compound, space group, system, functional, result
K2PdF3Cl, Amm2, "neutral Pd vacancy, 28-atom cell", r2SCAN+rVV10, M_tot per cell 0.000 μB; largest atomic spin magnetic moment 0.534 μB
Ca2ZnNAs, P4/mmm, "Sb substituting for As, 1 in 6", PBEsol, density of electronic states g(E) within roughly 0.4 eV on either side of the Fermi level 0.110 states/eV per atom
cadmium mercury zinc selenide (Cd₂HgZn₂Se₅), R3m, "(112̄0) facet, 4.2 Å film", HSE06, calculated minimum vertical band gap 2.704 eV
TaNiGe, Pnma, "(100) surface, 6.2 Å film", N12, density of electronic states g(E) within roughly 0.2 eV on either side of the Fermi level 1.055 states/eV per atom
indium palladium antimonide (In₇PdSb₈), P4̄m2, far pair, r²SCAN, shortest Pd···Pd pair distance d_min 6.418 angstrom
Mg2Si, Fm-3m, "Sn substituting for Si, 1 in 16", r²SCAN, substitution energy 0.01 eV
LaAgOSe, P4/nmm, -, r2SCAN+D3(BJ)-ATM, mh* (harmonic average over directions) 0.528 m_0
Ir-Al compound IrAl₂, P31m, "Sn at the Al position (SnAl) (13-fold site), 1 in 36", r2SCAN+D3(BJ)+SOC, density of electronic states g(E) within roughly 0.4 eV on either side of the Fermi level 0.227 states/eV per atom
In₃Al₂NP₄, Cm, "Ge at the Al position (GeAl) (next to 4 P), 1 in 6", r²SCAN, calculated electronic gap between occupied and empty levels 0.000 eV
magnesium aluminum boride (Mg₃AlB₈), P6/mmm, "neutral vacant Al site (VAl), 48-atom cell", PBEsol, density of electronic states g(E) within roughly 0.4 eV on either side of the Fermi level 0.223 states/eV per atom
magnesium diboride, -, "film, in (101̄1) orientation,, about 11 Å thick, with Sc for the outermost Mg", MS1, density of electronic states g(E) within roughly 0.2 eV on either side of the Fermi level 0.195 states/eV per atom
Ca₂Zn₂SO₃, Pmm2, -, PBEsol, electron effective mass 0.30 m_0